Simulation summary

AgZr2 (I4/mmm), on the lattice of CuZr2 by DFT-LDA => density of states within about 0.2 eV of the Fermi level 0.558 states/eV per atom, mean Fermi velocity 4.628 10⁵ m/s